| Compound | Space group | System | Method | Remark | Result |
|---|---|---|---|---|---|
| gaseous InMe2(OH) | - | - | PBE0-D3(BJ) | - | molecular dipole 2.46 D; energy of the highest occupied molecular orbital -7.47 eV; calculated HOMO–LUMO gap 6.70 eV; zero-point vibrational energy 220.1 kJ/mol; S°(298 K) 373 J/(mol K); harmonic ν̃ of the most intense IR band 568 cm-1 |
| monoclinic P21/c ZrO2 with 12.5% of the cation sites substituted by Ta and 3.12% left vacant for charge compensation | - | stress-free, one quasi-random Zr27Ta4O64 cell | r²SCAN+rVV10 | - | ε_r^S (static, mean) 20.4; lowest principal static κ at fixed strain 16.7; intermediate principal value of the clamped static dielectric tensor 21.5; greatest principal value of the static relative permittivity tensor at zero strain change 23.1 |
| gaseous CF3CH2OCF2CHF2⁺ | - | doublet, cation of: 1,1,2,2-tetrafluoroethyl 2,2,2-trifluoroethyl ether | ωB97X-D3(BJ) | - | r_min(C–O bond) 1.290 Å; length of the longest C–O bond 1.460 Å |
| perovskite-type BaTiO3 in which yttrium replaces 1 of the titanium atoms and fluorine replaces 1 of the oxygen atoms in 8 formula units | - | lowest arrangement found, stress-free, space group P1, pseudocubic axes a ≤ b ≤ c | PBEsol on r²SCAN+rVV10 geometries | not checked against measurements | site-averaged aa component of the F Born effective charge tensor -1.18 e; average Z*_bb(F) -1.33 e; average Born effective charge of F along the c axis -2.48 e |
| ZrO2 in the tetragonal P42/nmc structure with Gd replacing 6.25% of the cations and F replacing 3.12% of the anions | - | stress-free, one quasi-random Zr30Gd2O62F2 cell | DFT-LDA | the same calculation in r2SCAN+rVV10 missed its lab check | ε_r^S (static, mean) 37.5; lowest principal static κ at fixed strain 21.7; intermediate principal value of the clamped static dielectric tensor 44.3; greatest principal value of the static relative permittivity tensor at zero strain change 46.5 |
| amorphous In-Ga-Zn-O (In:Ga:Zn = 2:1:3) | - | Zn atom (bonded to 4 O and 1 H; to 4 O without the defect; 1.65 Å from the defect) at interstitial H (charge -1; as H on metal; nearest metals Zn at 1.6 Å, Zn at 1.7 Å, In at 2.9 Å, In at 3.1 Å and Zn at 3.3 Å) | r2SCAN meta-GGA | such values missed their lab check; a learned potential made the glass; usually not the lowest form at this charge | ⁶⁷Zn quadrupole coupling C_Q (eQV_zz/h) 14.8 MHz; quadrupolar asymmetry 0.35 |
| AlN | P63mc | wurtzite structure, in compression along [10-10], other stresses relaxed | r2SCAN meta-GGA | - | lateral strain ε_lat normal to the plane containing the load axis and [-12-10] at 12% longitudinal compressive strain 0.7 %; lateral strain ε_lat normal to the plane containing the load axis and [-12-10] at 14% longitudinal compressive strain 0.2 %; lateral strain ε_lat normal to the plane containing the load axis and [-12-10] at 15% longitudinal compressive strain -0.1 %; lateral strain ε_lat normal to the plane containing the load axis and [-12-10] at 16% longitudinal compressive strain -0.6 % |
| elementary step SiCl* → Cl* + Si* on the Si-terminated Mo3Si(110) slab | - | - | RPBE//rev-vdW-DF2 | not checked against measurements | energy of reaction with all species adsorbed separately 0.12 eV |